We ran DD-RSH-CAM on Ba<sub>2</sub>Ga<sub>2</sub>O<sub>5</sub> (space group C2/m, #12) and found that its computed band gap is 6.0 eV.